First-principles data

We ran DFT (LDA) on a (010)-oriented surface of ordered WGe0.5Si1.5 (Immm) (4.0 Å thick) and found that its electronic density of states near the Fermi level (within about 0.2 eV) is 1.030 states/eV per atom.
When a (11-20) film of RbRuF6 (about 8 Å thick) is calculated with DFT-HSE06, the maximum site-projected spin moment is 1.897 μB.
We ran DFT (LDA) on a (11-20)-oriented surface of Ag4CuIn3 (P3m1) (4.6 Å thick) and found that its work function Φ is 4.47 eV.
We ran DFT-r2SCAN on Cd3Hg3S5Te (Cm) and found that its unit-cell parameter a is 7.357 Å, its cell parameter along the b axis is 12.76 Å and its lattice parameter c is 6.945 Å.
We ran DFT-HSE06 on a (100)-oriented surface of HfMoGe (Pnma) (13.9 Å thick) and found that its computed band gap Eg is 0.00 eV.
We ran DFT-PBEsol on Hf2CoAu (P21/m) and found that its bulk modulus B is 158 GPa.
We ran SevenNet-l3i5 (machine-learned potential) on ordered In0.2Ga0.8As (I-4m2) and found that its GH is 28.02 GPa, its E_VRH is 72.23 GPa, its elastic stiffness coefficient c11 is 98.54 GPa, its elastic stiffness coefficient c12 is 30.58 GPa, its elastic stiffness coefficient c13 is 43.14 GPa and its elastic stiffness coefficient c33 is 82.97 GPa.
We ran r²SCAN+rVV10 on CaZn (R-3m) and found that its electronic density of states near the Fermi level (within about 0.4 eV) is 0.690 states/eV per atom.
When HgPF6Br (P1) is calculated with vdW-DF3-opt2, the computed smallest direct gap is 2.113 eV.
When the point defect V(Cl) (q = 0) (5-fold site) in ordered Cs0.5K0.5ClF (I4mm) (periodic cell with 30 atoms) is calculated with DFT-r2SCAN, the average outward relaxation of the first-neighbor shell around the defect is 0.078 Å and the largest host-atom relaxation distance is 0.141 Å.
We ran AM05 on the point defect V(Mg) (q = 0) in MgInBr3 (Pnma) (periodic cell with 40 atoms) and found that its computed max. energy gap near EF is 1.187 eV and its computed HOMO-LUMO energy gap ΔEHL is 1.187 eV.
We ran DFT-HSE06 on the (100) surface of ScTiP (P4/nmm) (13.0 Å film) and found that its computed band gap Eg is 0.00 eV.
When the point defect Cu(Pt) in Rh7Pt (Fm-3m) (1 out of 4) is calculated with r²SCAN+rVV10, the ΔE_sub is 0.53 eV.
When a neutral F vacancy in Ag6Mo2O7F3Cl (P3m1) (38-atom cell) is calculated with DFT-PBEsol (remark: doubtful: the result may have an error that comes from the set-up or the analysis), the average outward relaxation of the first-neighbor shell around the defect is 0.116 Å.
We ran DFT-PBEsol on a (100)-oriented surface of Mg2Pd3Zn4 (C2/m) (8.3 Å thick) and found that its work function Φ is 3.88 eV.
When the point defect Ba(Rb) in RbMgH2F (P4/mmm) (1 out of 8) is calculated with DFT-r2SCAN, the unit-cell parameter a is 4.122 Å, the lattice parameter c is 4.100 Å, the doped-site bond distance d_avg, averaged over the 12 nearest neighbours is 2.828 Å and the per-atom volume change ΔV/V0 is 2.223 %.